| formula | space group | case | functional | remark | density of states within about 0.4 eV of the Fermi level [states/eV per atom] |
|---|---|---|---|---|---|
| monoclinic Ni4Pd3PtSi8 | Pm | neutral Pd vacancy (VPd) (site 1 of 3), 32-atom cell | OFR2 | - | 0.287 |
| hexagonal AuPdO2 | P63/mmc | neutral antisite Pd on the Au sublattice (PdAu), 32-atom cell | v2-sregTM | - | 0.567 |
| rhombohedral NbZr4C2N3 | R3m | Sn-on-Zr substitution (SnZr) (site 2 of 4), 6.25% Sn | LDA | doubtful: the cells may differ in a second way, such as a distortion that only some of them made, so their differences needn't come from the stated change | 0.272 |
| tetragonal GaTa4B | P4/mcc | - | LDA | - | 0.491 |